With DD-PBE0 on HSE06 geometries, we obtain for the $\mathrm{Si_{Al}}$–$\mathrm{Zr_{Al}}$ complex in wurtzite AlN (charge +1, spin 1/2, about C1 symmetry, nucleus: N with 3 Al at 1.86 to 1.88 Å and 1 Zr at 2.20 Å, 2.2 Å from the atom with the most spin) a ¹⁴N isotropic hyperfine coupling constant of -2.33 MHz, a ¹⁴N anisotropic hyperfine constant b (A∥ = a + 2b) of 1.56 MHz, an e²Qq/h (¹⁴N) of 0.46 MHz and an atomic spin population (Voronoi partitioning) of 0.049 electrons.
Calculations on the $\mathrm{Ca_{Ga}}$–$\mathrm{Fe_{Ga}}$ complex in wurtzite GaN (charge +1, spin 5/2, about Cs symmetry, nucleus: N with 3 Ga at 1.97 Å and 1 Ca at 2.31 Å, 5.3 Å from the atom with the most spin) with DD-PBE0 on HSE06 geometries (remark: the ground state is unsure) yield a ¹⁴N isotropic hyperfine coupling constant of 4.64 MHz, a ¹⁴N anisotropic hyperfine constant b (A∥ = a + 2b) of 6.64 MHz, an e²Qq/h (¹⁴N) of 3.52 MHz and an atomic spin population (Voronoi partitioning) of 0.696 electrons.
Calculations on vanadium (V, which isn't a vacancy) on B's site in BN (space group F-43m) (charge 0, spin 1, about Td symmetry, nucleus: N with 3 B at 1.52 Å and 1 V at 1.83 Å, 1.83 Å from the atom with the most spin, mean of 4 alike) with DD-PBE0 on HSE06 geometries yield a ¹⁴N isotropic hyperfine coupling constant of -3.55 MHz, a ¹⁴N anisotropic hyperfine constant b (A∥ = a + 2b) of -0.30 MHz, an e²Qq/h (¹⁴N) of -2.21 MHz and an atomic spin population (Voronoi partitioning) of 0.017 electrons.
With DD-PBE0 on HSE06 geometries, we obtain for Hf on Si's site next to Mg on Si's site in β-Si3N4 (space group P63/m) (charge -1, spin 1/2, about Cs symmetry, nucleus: N with 3 Si at 1.72 to 1.74 Å, 2.73 Å from the atom with the most spin, mean of 2 alike) a ¹⁴N isotropic hyperfine coupling constant of 1.81 MHz, a ¹⁴N anisotropic hyperfine constant b (A∥ = a + 2b) of 1.28 MHz, an e²Qq/h (¹⁴N) of -2.31 MHz and an atomic spin population (Voronoi partitioning) of 0.018 electrons.
Calculations on the $\mathrm{N_{O}}$–$\mathrm{Na_{Mg}}$ complex in cubic Mg1 O1 (space group #225) (charge -1, spin 1/2, about C4v symmetry, nucleus: N with 5 Mg at 2.10 to 2.12 Å and 1 Na at 2.21 Å, part of the defect and with the most spin) with DD-PBE0 on HSE06 geometries yield a ¹⁴N isotropic hyperfine coupling constant of 15.3 MHz, a ¹⁴N anisotropic hyperfine constant b (A∥ = a + 2b) of 37.7 MHz, an e²Qq/h (¹⁴N) of 6.81 MHz and an atomic spin population (Voronoi partitioning) of 0.828 electrons.
Calculations on the $\mathrm{Ga_{In}}$–$\mathrm{N_{O}}$ complex in c-In$_{2}$O$_{3}$ (charge +3, spin 1, on the In site with 6 O at a mean 2.19 Å, about C1 symmetry, nucleus: N with 1 O at 1.25 Å and 1 Ga at 2.06 Å, part of the defect and with the most spin) with PBEsol on HSE06 geometries (remark: the ground state is unsure) yield a ¹⁴N isotropic hyperfine coupling constant of 12.4 MHz, a ¹⁴N anisotropic hyperfine constant b (A∥ = a + 2b) of -14.4 MHz, an e²Qq/h (¹⁴N) of 1.88 MHz and an atomic spin population (Voronoi partitioning) of 1.064 electrons.